First-principles data

- Ag<sub>3</sub>MgY<sub>2</sub> (No. 164): r²SCAN formation energy from the elements -0.29 eV/atom
- Zr<sub>2</sub>FeSrN<sub>4</sub> (No. 63): r²SCAN formation energy from the elements -1.37 eV/atom
- Pr6MoO12 (R-3): r²SCAN formation energy from the elements -3.32 eV/atom
- IrPtSr<sub>2</sub>O<sub>6</sub> (No. 12): r²SCAN formation energy from the elements -1.77 eV/atom
- Zn<sub>3</sub>MnHf<sub>4</sub> (No. 123): r²SCAN formation energy from the elements -0.21 eV/atom
- Ba2CaFeV2F14 (C2/c): r2SCAN+U formation energy from the elements -3.60 eV/atom
- ZnPdScY (No. 216): r²SCAN formation energy from the elements -0.61 eV/atom
- Sr<sub>2</sub>MgO<sub>6</sub>H<sub>6</sub> (No. 14): r²SCAN formation energy from the elements -1.95 eV/atom
- Al<sub>2</sub>GaAu<sub>7</sub> (No. 15): r²SCAN formation energy from the elements -0.19 eV/atom
- AlCu<sub>5</sub>Zr<sub>6</sub> (No. 71): r²SCAN formation energy from the elements -0.16 eV/atom
- Ni<sub>2</sub>CaSi (No. 166): r²SCAN formation energy from the elements -0.54 eV/atom
- IrFeSc (No. 74): r²SCAN formation energy from the elements -0.67 eV/atom